We ran r2SCAN on r2SCAN+rVV10 geometries on an O atom (bonded to C and Si of the surface; accepting an H bond from O) of reacted atomic O (turned into CH3O (with CH3 from the slab, on Si)) on low-cristobalite SiO₂ (101) facet carrying trimethylsilyloxy groups at 2.4/nm² and OH at 2.4/nm² (coverage 0.61 × 10¹⁴ cm⁻²) (remark: one of several forms of this termination; other products may be lower) and found that its Q_Bader of O (ground state) is -1.39 e, its Bader charge of O with the core hole (hole charge included) is -0.79 e and its Bader electron gain ΔN of the adsorbate in response to core ionization (overestimates the transferred charge) is 0.41.